Simulation summary

DFT (PBE) predicts that Si substituting for Al (site 1 of 2) in ScAl3N4 (Pmm2) (8.33% Si) has a calculated widest gap in the density of states around EF of 2.432 eV and a calculated gap between the highest occupied and lowest unoccupied levels of 0.000 eV.